In4AlPAs4 in Imm2 by DFT (r2SCAN) => cell volume per atom 26.7 Å^3/atom
GaSb(110) slab, 13.2 Å thick film by DFT (PBE) => computed band gap 0.42 eV; vs lab value: bulk GaSb (zincblende, F-43m): band gap 0.67 eV (300 K)
zinc-blende Si0.5Ge0.5(110) slab, H-terminated 7.9 Å slab by DFT (r2SCAN) => film thickness t between the outermost non-hydrogen atom centers 5.839 Å, minimum interatomic distance excluding H atoms 2.389 Å
ZrSeTe in P3m1, freestanding sheet, 1-layer slab by DFT (LDA) => work function φ 5.20 eV
WMoCSi in P3m1, V(W)^{×} center, pure-element reservoirs, 36-atom supercell by vdW-DF-cx (remark: doubtful: it includes the strain energy of another functional's geometry) => formation enthalpy 3.27 eV
ordered In0.5Ga0.5Se0.5Te0.5 in P3m1 by DFT (LDA) => cell volume per atom 28.7 Å^3/atom
Ca3BN3 in P4/mmm, (110) surface, 7.5 Å film by HSE06@PBE => computed direct band gap 1.823 eV
NbSiAs(100) slab in P4/nmm, 3.5 Å thick film by DFT (PBEsol) => work function φ 4.31 eV
ordered MgSn0.5Si0.5N2 in I-4, Ga(Mg) center (site 1 of 2), 1 out of 8 by DFT (PBE) => computed max. energy gap near EF 1.880 eV, computed E_LUMO − E_HOMO 0.000 eV
Na6Li2HfO6 in P1 by WC (remark: doubtful: it includes the strain energy of another functional's geometry) => ΔHf -1.88 eV per atom
NaCl, Se(Cl) center, 1 out of 16 by DFT (PBE) => net μ_spin per cell 0.996 μB, largest atomic spin magnetic moment 0.477 μB
ordered SnS1.75Se0.25 in Cm, As(S) center (site 3 of 7), As doping level: 7.14% by rev-vdW-DF2 (remark: doubtful: the moment doesn't fit the electron count, so bands are partly filled on this k-mesh) => net μ_spin per cell 0.764 μB, largest atomic spin magnetic moment 0.146 μB
WMo2TiSe8 in P-6m2, V(Se)^{×} center (site 4 of 4), cell size N_atoms = 36 by DFT (PBE) => DOS within ~0.4 eV of EF 0.192 states/eV per atom
ordered GeSe0.75S0.25, As(S) center in a sheet, 1 out of 4 by DFT (PBE) (remark: doubtful) => net μ_spin per cell 0.500 μB, largest atomic spin magnetic moment 0.037 μB
PrH3O3(0001) slab in P63/m, 7.5 Å thick film by DFT (PBE) => slab thickness d between the centres of the outermost atoms 7.123 Å, smallest interatomic separation 0.972 Å
ordered Al0.25In0.75N in P-43m by PET-OMat-S (machine-learned potential) => empirical Vickers hardness estimate 10.54 GPa, longitudinal acoustic velocity (polycrystalline average) 6.109 km s⁻¹, S-wave velocity of the polycrystalline material 3.381 km s⁻¹, elastic-constant Debye temperature TD 459.5 K
TiNb2Al9 in C2/m by DFT (LDA) => smallest interatomic separation 2.660 Å
ordered Ta0.5Nb0.5Ru3 in P4/mmm, V(Nb)^{×} center, cell size N_atoms = 32 by DFT (PBEsol) => mean radial displacement of the defect's first coordination shell (positive outward) -0.086 Å, maximum host-atom displacement 0.115 Å
AgCoAl in I4mm by DFT (PBEsol) => lattice parameter a 2.884 Å, cell parameter along the c axis 9.664 Å
Ba2AlSbO6 in P4/mmm by DFT (PBE) => lattice parameter a 4.031 Å, cell parameter along the c axis 8.147 Å
Sn3S2Se4 in C2/m by PBE+D3(BJ) => cell volume per atom 24.6 Å^3/atom
NaCl-type YAs by DFT (PBE) => lattice parameter a 5.821 Å, ρ 5.518 g/cm3, average distance from each atom to its closest neighbor 2.910 Å, smallest interatomic separation 2.910 Å; vs lab value: a = 5.786 Å (NaCl type), density 5.59 g/cm³ (cubic)
VNbSe4 in P-6m2, v(Se)^{×} center (next to 3 V), cell size N_atoms = 24 by PBE+D3(BJ) => mean radial displacement of the defect's first coordination shell (positive outward) 0.273 Å, maximum host-atom displacement 0.710 Å
Cs2PbGeCl6 in Fm-3m by DFT (r2SCAN) => orientationally averaged effective hole mass (harmonic average) 0.138 m_0